First-principles data

dielectric-dependent range-separated hybrid r2SCAN run on In_S in free-standing monolayer 1T-SnS2 (remark: a further charge may be stable) finished: lowest-energy charge state for a mid-gap Fermi level = 1 e, maximum stable defect charge q_max = 1 e, smallest stable q (signed) = -1 e
rev-vdW-DF2 run on Mg on Se's site in free-standing monolayer 2H-WSe2 finished: lowest-energy charge state for a mid-gap Fermi level = 0.00 e
HSE06 run on Pt substituting for Se in free-standing monolayer InSe finished: lowest-energy charge state for a mid-gap Fermi level = 0.00 e, only stable charge state q = 0.00 e
dielectric-dependent range-separated hybrid r2SCAN run on potassium ad-atom on a free-standing GaSe sheet one layer thick finished: lowest-energy charge state for a mid-gap Fermi level = 1 e, maximum stable defect charge q_max = 1 e, smallest stable q (signed) = -1 e
dielectric-dependent range-separated hybrid r2SCAN run on Pt_S in free-standing monolayer 1T-HfS2 finished: lowest-energy charge state for a mid-gap Fermi level = 0.00 e, maximum stable defect charge q_max = 2 e, smallest stable q (signed) = 0.00 e
r2SCAN+rVV10 run on interstitial Mo atom located within the sheet of suspended monolayer MoSi2N4 finished: lowest-energy charge state for a mid-gap Fermi level = 0.00 e
r2SCAN+rVV10 run on an adatom of In on free-standing monolayer 1T-SnSe2 finished: lowest-energy charge state for a mid-gap Fermi level = 1 e
r2SCAN+rVV10 run on Cr on W's site in free-standing monolayer WSSe (Janus 2H) finished: lowest-energy charge state for a mid-gap Fermi level = 0.00 e